Calculated properties

At the level of a mean-field microkinetic model on RPBE//rev-vdW-DF2 (worse than guessing on published processes), thermal ALD of Ir on Ir(100) from Ir(CH2CHCHCH2)Cp, then H2O (doses: 10 Pa for 2 s then 100 Pa for 10 s, with 5 s purges) (remark: this model missed its lab check; the model has no sink for the precursor's carbon, so any that stays limits growth; no growth of Ir; that may be false, as this functional puts deposition too far uphill) shows a net growth per cycle of iridium at a deposition temperature of 100 °C of 0.00 atoms/nm², a net growth per cycle of iridium at a deposition temperature of 200 °C of 0.00 atoms/nm², a net growth per cycle of iridium at a deposition temperature of 300 °C of 0.00 atoms/nm² and a net growth per cycle of iridium at a deposition temperature of 400 °C of 0.011 atoms/nm².